Q: What does r²SCAN give for Ca2Ge4Ir3 in Cmce?
A: The ħω_p is 2.99 eV, the RMS Fermi velocity is 3.19 ×10⁵ m/s, the figure of merit ρ_0λ is 20.4 ×10⁻¹⁶ Ω m², the ω_p,min is 2.23 eV, the maximum Drude plasma frequency is 3.34 eV and the ρλ product along the best axis is 16.8 ×10⁻¹⁶ Ω m².

Task: estimate the r²SCAN result for AlAu3La in P6_3/mmc.
Answer: ħω_p 4.34 eV, RMS Fermi velocity 4.52 ×10⁵ m/s, figure of merit ρ_0λ 13.5 ×10⁻¹⁶ Ω m², ω_p,min 4.23 eV, maximum Drude plasma frequency 4.55 eV and ρλ product along the best axis 12.5 ×10⁻¹⁶ Ω m²